Relaxed structures from a DFT study of the reaction Ti(N(CH3)2)2Cl2* → Ti(CH3NCH2)(N(CH3)2)Cl2* + H* on Si-terminated C54-TiSi2(111) precovered with 5.1 I per nm²

They can include metastable forms and reference structures, such as a clean host or a free molecule. Learned potentials proposed many of the starting structures, and made any amorphous part.

A slab (I7Si48Ti24), relaxed in rev-vdW-DF2 with the first 30 atoms held:
79
Lattice="11.8869 0 0 -3.2621 11.4608 0 0 0 27.5" pbc="T T F"
Si 0.07 2.651 6
Si 6.014 2.651 6
Si 2.945 6.471 6
Si 8.889 6.471 6
Si -0.123 10.292 6
Si 5.82 10.292 6
Si 3.042 1.896 6.934
Si 8.986 1.896 6.934
Si -0.026 5.716 6.934
Si 5.917 5.716 6.934
Si 2.849 9.536 6.934
Si 8.792 9.536 6.934
Ti 5.072 0.384 7.256
Ti 11.016 0.384 7.256
Ti 2.004 4.204 7.256
Ti 7.947 4.204 7.256
Ti -1.065 8.024 7.256
Ti 4.879 8.024 7.256
Ti -0.968 3.448 8.19
Ti 4.975 3.448 8.19
Ti 1.907 7.269 8.19
Ti 7.85 7.269 8.19
Ti -1.162 11.089 8.19
Ti 4.782 11.089 8.19
Si 1.062 1.936 8.512
Si 7.005 1.936 8.512
Si 3.937 5.757 8.512
Si 9.88 5.757 8.512
Si 0.868 9.577 8.512
Si 6.812 9.577 8.512
Si 3.965 1.214 9.426
Si 9.912 1.238 9.428
Si 0.902 5.035 9.447
Si 6.84 5.038 9.431
Si -2.169 8.852 9.445
Si 3.785 8.871 9.443
Si 2.893 3.473 9.71
Si 8.864 3.481 9.735
Si -0.146 7.278 9.728
Si 5.776 7.299 9.719
Si 2.716 11.109 9.721
Si 8.636 11.123 9.739
Si 5.916 2.733 10.51
Si 8.794 6.542 10.518
Si -0.222 10.34 10.492
Si 5.723 10.363 10.545
Si -0.016 2.659 10.64
Si 2.827 6.522 10.551
Ti 2.037 1.143 11.109
Ti 7.914 1.166 11.094
Ti -1.08 4.971 11.137
Ti 4.88 5.002 11.108
Ti 1.79 8.8 11.098
Ti 7.747 8.816 11.109
Ti 5.014 0.4 11.991
Ti 10.937 0.408 12.033
Ti 1.883 4.148 11.986
Ti 7.848 4.241 11.987
Ti -1.116 8.044 11.976
Ti 4.763 7.99 12.012
Si 3.924 2.697 12.136
Si 6.808 6.553 12.146
Si 9.817 2.672 12.151
Si 0.88 6.51 12.195
Si -2.235 10.329 12.243
Si 3.744 10.336 12.153
Si 0.117 10.121 12.846
Si 6.222 2.464 12.87
Si 9.102 6.313 12.887
Si 3.16 6.242 12.972
Si 6.02 10.123 12.958
Si -0.031 3.002 13.268
I -2.982 11.38 14.656
I 3.094 4.321 14.839
I 7.424 3.577 14.878
I -1.561 7.462 14.887
I 5.629 8.19 14.883
I 1.406 11.158 14.907
I -0.642 3.504 15.708
